Computed values

| compound | space group | case | method | remark | E_surf [J/m^2] |
|---|---|---|---|---|---|
| intermetallic TiVAl2(110) slab | P4/mmm, No. 123 | 5.8 Å film | r²SCAN+rVV10 | doubtful | 1.90 |
| Hf3NbCN2(010) slab | Imm2, No. 44 | 11.3 Å film | vdW-DF-cx | doubtful: it includes the strain energy of another functional's geometry | 1.93 |
| intermetallic Ca2Pd2Ga(010) slab | C2/c, No. 15 | 11.3 Å film | PBEsol | - | 1.10 |
| RbNa2TaSe4 (rubidium sodium tantalum selenide) | I-42m, No. 121 | (100)-oriented surface, 11.3 Å film | PBEsol | - | 0.21 |
| alpha-gadolinium sesquisulfide(001) slab | - | 15.1 Å film | HSE06 | doubtful: it includes the strain energy of another functional's geometry | 1.13 |
| Fr2BiF6 | P-3m1 | (10-10) surface, 11.4 Å film | HSE06 | doubtful: it includes the strain energy of another functional's geometry | 0.12 |
| Ti2V2GaS8 (titanium vanadium gallium sulfide) | Imm2, No. 44 | (110)-oriented surface, 4.8 Å film | SevenNet-l3i5 (machine-learned potential) | - | 0.24 |
| NbPd4 | I4/m | (100) surface, 9.4 Å film | vdW-DF3-opt2 | doubtful: it includes the strain energy of another functional's geometry | 2.30 |
| NaCd4P3 (sodium cadmium phosphide) | R-3m, No. 166 | (11-20)-oriented surface, 4.3 Å film | PBEsol | - | 0.53 |
| ZrPdSb (zirconium palladium antimonide) | Pnma, No. 62 | (001)-oriented surface, 7.9 Å film | r²SCAN+SOC | doubtful: it includes the strain energy of another functional's geometry | 1.52 |
| Sc4CP2(010) slab | Pbam, No. 55 | 15.5 Å film | HSEsol | doubtful: it includes the strain energy of another functional's geometry | 1.79 |
| lithium stannate(100) slab | Cmc21, No. 36 | 5.0 Å film | PET-MAD-S 1.6 (machine-learned potential) | - | 0.73 |
| ZrTiAs2 | P63mc | (11-20) surface, 5.5 Å film | PBEsol | - | 1.64 |
| Ta3Mo | Pmma | (100) surface, 6.9 Å film | EAM (force field) | - | 2.07 |
| VPt3 | P63/mmc | (0001) surface, 4.5 Å film | MEAM (force field) | - | 1.94 |
| intermetallic Y3IrPd2Al3(10-10) slab | P-62m, No. 189 | 18.1 Å film | r²SCAN+SOC | doubtful: it includes the strain energy of another functional's geometry | 1.37 |